DFT results

[GGA-PBEsol] tetragonal Fe5 Ir4 (space group I4/mmm), +2.4% shear deformation between [110] and [001] (remark: not the ground state): density of states N(E) averaged over approximately EF ± 0.2 eV = 1.345 states/eV per atom, spin polarization P close to the Fermi level = 5.47 %, highest spin magnetic moment among all atomic sites = 1.956 μ_B, E(ε) − E(0) = 4.481 meV per atom, shearing stress (τ) = 4.859 GPa
[HISS] Y2RuNiGe4 (space group Amm2): density of states N(E) averaged over approximately EF ± 0.2 eV = 0.324 states/eV per atom
[r²SCAN] tetragonal Al4 As1 Ga1 N4 (space group I-4m2), uniaxial strain ε = +1.5% along [001]: density of states N(E) averaged over approximately EF ± 0.2 eV = 0.103 states/eV per atom, E(ε) − E(0) = 1.227 meV per atom, applied uniaxial stress (σ > 0 for tension) = 2.092 GPa
[GGA-PBEsol] rhombohedral Mg3 Pt2 Sn2 (space group R-3m): density of states N(E) averaged over approximately EF ± 0.2 eV = 0.275 states/eV per atom, C11 = 152.4 GPa, C12 = 133.7 GPa, C13 = 53.15 GPa, C33 = 114.0 GPa, C44 = 20.19 GPa
[GGA-PBEsol] Cu8Ge (space group I4/mmm), +1% biaxial strain in the (001) plane: density of states N(E) averaged over approximately EF ± 0.2 eV = 0.306 states/eV per atom, E(ε) − E(0) = 1.013 meV per atom, average in-plane normal stress (+ tensile, − compressive) = 1.302 GPa
[LDA] MnCo2Al (space group Fm-3m), +1.6% biaxial strain in the (110) plane: density of states N(E) averaged over approximately EF ± 0.2 eV = 0.560 states/eV per atom, mean Fermi velocity ⟨vF⟩ = 1.483 10⁵ m/s, spin polarization P close to the Fermi level = 83.18 %, highest spin magnetic moment among all atomic sites = 2.547 μ_B
[r²SCAN] trigonal C1 Mg1 Mo1 Nb1 (space group P-3m1): density of states N(E) averaged over approximately EF ± 0.2 eV = 0.613 states/eV per atom
[GGA-PBEsol] tetragonal Ge1 Hf2 (space group I4/mcm), under biaxial strain of +0.8% in the (110) plane (remark: doubtful): density of states N(E) averaged over approximately EF ± 0.2 eV = 0.410 states/eV per atom
[rev-vdW-DF2] trigonal Sc2 Se1 (space group P-3m1): density of states N(E) averaged over approximately EF ± 0.2 eV = 0.986 states/eV per atom
[r²SCAN] orthorhombic Ca1 Mn2 N1 P1 (space group Cmcm): density of states N(E) averaged over approximately EF ± 0.2 eV = 0.531 states/eV per atom, spin polarization P close to the Fermi level = 31.65 %, highest spin magnetic moment among all atomic sites = 2.738 μ_B
[TASK] cubic Ba2 Hf1 Nb1 O6 (space group Fm-3m), under biaxial strain of +3% in the (111) plane: density of states N(E) averaged over approximately EF ± 0.2 eV = 0.274 states/eV per atom
[v2-sregTM] tetragonal Al2 Ni1 Ru1 (space group P4/mmm), under biaxial strain of +3% in the (100) plane: density of states N(E) averaged over approximately EF ± 0.2 eV = 0.236 states/eV per atom, mean Fermi velocity ⟨vF⟩ = 6.055 10⁵ m/s
[WC] hexagonal Ge1 Pt1 (space group P6_3/mmc): density of states N(E) averaged over approximately EF ± 0.2 eV = 0.440 states/eV per atom, mean Fermi velocity ⟨vF⟩ = 8.421 10⁵ m/s
[AM05] orthorhombic Ge2 La4 S1 Se1 (space group Cmmm), at 1 GPa: density of states N(E) averaged over approximately EF ± 0.2 eV = 0.300 states/eV per atom
[vdW-DF-cx] orthorhombic B4 Nb3 (space group Immm): density of states N(E) averaged over approximately EF ± 0.2 eV = 0.296 states/eV per atom
[r²SCAN] hexagonal Ba1 Hg1 In1 (space group P6_3/mmc) (remark: doubtful): density of states N(E) averaged over approximately EF ± 0.2 eV = 0.658 states/eV per atom
[PBEsol+SOC] tetragonal Ni1 Os1 Sc2 (space group P4/mmm) (remark: doubtful): density of states N(E) averaged over approximately EF ± 0.2 eV = 0.384 states/eV per atom
[GGA-PBEsol] Al3BN2P2 (space group P3m1): density of states N(E) averaged over approximately EF ± 0.2 eV = 0.073 states/eV per atom
[AM05] WSn4C5 (space group P3m1): density of states N(E) averaged over approximately EF ± 0.2 eV = 0.228 states/eV per atom
[r²SCAN] Ru3Ir4 (space group I4/mmm): density of states N(E) averaged over approximately EF ± 0.2 eV = 0.897 states/eV per atom
[LDA] tetragonal Ag1 Ca1 Ga6 (space group P4/mmm), at 5 GPa: density of states N(E) averaged over approximately EF ± 0.2 eV = 0.269 states/eV per atom
[LAK] rhombohedral Al4 Co2 Cu1 Ni1 (space group R-3m): density of states N(E) averaged over approximately EF ± 0.2 eV = 0.442 states/eV per atom
[MS-B86bl] hexagonal Al3 Co1 Y3 Zn2 (space group P-62m): density of states N(E) averaged over approximately EF ± 0.2 eV = 0.922 states/eV per atom
[r²SCAN] monoclinic Ag5 In4 Ni1 (space group C2/m): density of states N(E) averaged over approximately EF ± 0.2 eV = 0.409 states/eV per atom
[r²SCAN] tetragonal Eu2 S1 Te1 (space group P4/mmm), uniaxial strain ε = +1% along [100] (remark: doubtful: the average over energy may be far from the value at the Fermi level itself, and can even change the other way): density of states N(E) averaged over approximately EF ± 0.2 eV = 1.731 states/eV per atom
[BLYP] tetragonal Ir5 Pd1 (space group P4/mmm): density of states N(E) averaged over approximately EF ± 0.2 eV = 1.240 states/eV per atom
[LDA] LiBa2RuO6 (space group Fm-3m): density of states N(E) averaged over approximately EF ± 0.2 eV = 0.505 states/eV per atom
[r2SCAN+rVV10] trigonal Pt1 S3 Se1 W1 (space group P3m1): density of states N(E) averaged over approximately EF ± 0.2 eV = 0.150 states/eV per atom, modulus of rigidity (Hill average) = 31.94 GPa, Young's modulus E in the Hill approximation = 78.43 GPa, C11 = 175.8 GPa, C12 = 41.82 GPa, C13 = 22.47 GPa
[GGA-PBEsol] orthorhombic Au2 Ni3 Ti1 (space group Cmmm): density of states N(E) averaged over approximately EF ± 0.2 eV = 0.560 states/eV per atom, modulus of rigidity (Hill average) = 79.78 GPa, Young's modulus E in the Hill approximation = 211.1 GPa, νH = 0.323, longitudinal sound velocity vl (polycrystalline) = 4.859 km/s, transverse acoustic velocity vT in polycrystalline form = 2.485 km/s
[r²SCAN] Ta5Bi (space group Cmmm), on the lattice of Zr5Bi: density of states N(E) averaged over approximately EF ± 0.2 eV = 1.069 states/eV per atom
[HSE] tetragonal Ru3 V5 (space group P4/mmm): density of states N(E) averaged over approximately EF ± 0.2 eV = 0.710 states/eV per atom
[WC] TaFe6In (space group P4/mmm): density of states N(E) averaged over approximately EF ± 0.2 eV = 0.760 states/eV per atom, spin polarization P close to the Fermi level = -59.89 %, highest spin magnetic moment among all atomic sites = 2.116 μ_B